formula & symmetry & system & functional & remark & result \\
\hline
TiN(100) (clean surface) & - & reaction Zr(NMe2)4 → C8H23N4Zr* + H* (by C-H scission, on the surface's metal atoms; Zr(NMe2)4 = tetrakis(dimethylamido)zirconium) at a full inhibitor layer of bis(dimethylamino)dimethylsilane (bound by SiMe2(NMe2)2 → SiC4H12N* + C2H6N*; 1.1 per nm²), less one molecule per cell,, 1.78 nm² supercell & optB88-vdW//r2SCAN+rVV10 & not checked against measurements; its electronic state is in doubt & transition-state energy relative to the separated reactants -1.63 eV; barrier height measured from the adsorbed state 1.42 eV; transition-state destabilization by the inhibitor (positive if raised), inhibited minus uninhibited surface at their respective best sites 0.36 eV; reaction energy from the separated reactants to the adsorbed products -2.39 eV \\
first intermediate in the aqueous cleavage of the Ge-Ge bond of GeH2(GeH3)-GeH3 (a cluster model of germanium) by HF2⁻ with NH4⁺ & - & 3 further explicit waters, etchant at 1 mol/L, its parts already together, direct path with no adduct; at this point: with the bond broken and a new group on the center & B3LYP-D4/C-PCM & - & interatomic distance r(Ge-Ge) for the bond to the departing group 3.562 Å; internuclear separation R(Ge–F) of the new bond 1.898 Å; angle between the newly formed bond and the leaving-group bond 162 deg \\
the reaction HCHO* → HCO* + H* on Si-terminated C54-TiSi2(111) & - & - & rev-vdW-DF2 & - & transition-state C–H bond length for the bond being broken 1.71 Å; magnitude of the imaginary frequency at the transition state in the rigid-slab approximation 889 cm⁻¹; Bader charge on the adsorbate in the transition state (net) -1.75 e; ZPE difference between transition state and initial state -0.16 eV \\
antipolar orthorhombic (Pbca) HfO2 with Sr on 6.25% of the cation sites and compensating vacancies on 3.12% of the O sites, with the dopants filling adjacent cation planes in turn, normal to the polar phase's b axis & - & supercell of Hf$_{30}$Sr$_2$O$_{62}$, σ$_{ij}$ = 0 for all components & HSE06 on r2SCAN+rVV10 geometries & not checked against measurements & top of the occupied states relative to that of the polar Pca2_1 phase, anion-aligned 0.00 eV; conduction band minimum relative to that of the polar Pca21 phase (aligned at the anions) 0.62 eV \\
monolayer MoS2 & - & etch step Cl2(g) → Cl (held as an anion, near the surface but with no covalent bond to it) + Cl (on 1 S) (Cl2 breaking its Cl-Cl bond), 1.40 nm² cell & transition-state theory on HSE06-D3(BJ)//r2SCAN+rVV10 & not checked against measurements; a lower path may exist & log10(rate/s⁻¹) per free site, from the gas at 1 Torr and 25 °C -18.9; log10(rate/s⁻¹) per free site, from the gas at 1 Torr and 250 °C -9.6; log10(rate/s⁻¹) per free site, from the gas at 1 Torr and 600 °C -4.6; log10 k$_{ads}$→TS (s⁻¹) at 25 °C, adsorbed state as reactant -13.6; log10 k$_{ads}$→TS (s⁻¹) at 250 °C, adsorbed state as reactant -2.5; log10 k$_{ads}$→TS (s⁻¹) at 600 °C, adsorbed state as reactant 3.4 \\
MoOBr$_4$(ads) on the mixed Mo–Si termination of tetragonal MoSi$_2$(110) & - & - & r2SCAN+rVV10//rev-vdW-DF2 & the same calculation in rev-vdW-DF2 missed its lab check & adsorption energy ΔE$_{ads}$ (exothermic negative) -5.79 eV; E$_{form}$ using solid Mo and HBr, H$_2$O and H$_2$ gases as references -6.75 eV \\
second transition state in the aqueous cleavage of the Si-Si bond of Si(OSiH3)2(SiH3)-SiH3 (a cluster model of silicon under its native oxide) by OH⁻ & - & 3 further explicit waters, etchant at 1 mol/L, associative path; at this point: Si-Si breaks & ωB97M-V/SMD//B3LYP-D4 & - & Wiberg bond order (WBO) of the silicon–silicon bond to the leaving group 0.35; q$_{IAO}$(central Si) 1.38 e; q$_{IAO}$(leaving Si) -0.16 e \\
O vacancy with added F near the amorphous Al$_2$O$_3$/amorphous InGaZnO$_4$ interface & - & a-InGaZnO$_4$ side of interface 2, d = 6.6 Å & HISS & one site in one model; shallow levels aren't counted & thermodynamically stable charge state for all Fermi levels in the gap of amorphous InGaZnO$_4$ 1 e \\
gas-phase dissociation Hf(OiPr)3⁻ → Hf(OiPr)2 + OiPr⁻ & - & - & ωB97M-V//ωB97X-D3(BJ) & not checked against measurements & energy of dissociation at 0 K 3.44 eV \\
diamond (carbon) & - & substitutional copper impurity (Cu$_{C}$), spin state with total moment 2 μB for defect charge +1 and 3 μB for defect charge 0 & r2SCAN meta-GGA & the spin is unsure & total mass-weighted distortion ΔQ (+1/0) 0.73 amu^½ Å; max. atomic displacement, +1/0 0.07 Å \\
pseudomorphic osmium on rhenium (0001) & - & - & r2SCAN+rVV10 & - & epitaxial strain vs. relaxed hcp (0001) of the film material (tension > 0) 0.8 % \\
amorphous phase of In-Ga-Zn-O with 3:1:2 cation stoichiometry & - & O atom (bonded to 3 In and 1 Zn at 1.93 to 2.30 Å), pristine, quenched model 1 & LAK on r2SCAN geometries & such values missed their lab check; a learned potential made the glass; the sign means little, as η is near 1 & ¹⁷O C_Q 1.93 MHz \\
the gas-phase dissociative ionization e⁻ + CF3CH2CHF2 → CHF2CH2 + CF3⁺ + 2 e⁻ & - & parent molecule: 1,1,1,3,3-pentafluoropropane & PBE0-D3(BJ)//ωB97X-D3(BJ) & - & thermodynamic energy threshold E$_{thr}$ at 0 K 13.14 eV \\
IGZO & P2/m & vacancy-zinc pair (V$_{O}$–Zn$_{Ga}$), Ga and Zn ordered in rows, charge -1, on the O site with 2 Ga at 1.88 to 2.15 Å and 2 Zn at 1.97 Å, atom: O with 1 Ga at 1.86 Å and 3 Zn at 1.95 to 2.20 Å, 2.1 Å from the defect & PBEsol ΔSCF on r2SCAN geometries & such values missed their lab check & O 1s core-level shift relative to the same site in the perfect crystal -0.85 eV; O 1s BE shift referenced to the mean over O sites in the pristine host -0.59 eV \\
clean (110) surface of tungsten & - & reaction [C2H3O2]* + HfCp(OMe)3 → OMe* + [C2H3O2]Hf(C5H5)(OMe)2* (HfCp(OMe)3 = (cyclopentadienyl)trimethoxohafnium) at a full inhibitor layer of acetic acid (bound by AcOH → C2H3O2* + ½ H2; 7.4 per nm²), less one molecule per cell,, 1.48 nm² slab cell, gas phase at 10 Pa & transition-state theory on r2SCAN+rVV10 & not checked against measurements; from a constrained structure, not a true saddle; with estimated vibrations & log10 of the prefactor of the reaction from the adsorbed state in s⁻¹ at 250 °C 7.1; lg(k/s⁻¹) for the reaction starting from the adsorbed state, 250 °C -35.9 \\
Mo((CH$_3$)$_3$CN) on the Mo(111) surface & - & - & rev-vdW-DF2 & - & q$_{ads}$ (Bader) -0.72 e; work-function difference between the surface with and without the adsorbate, one adsorbate per 1.2 nm² -0.51 eV; harmonic ν$_{max}$ of the adsorbate 3001 cm⁻¹ \\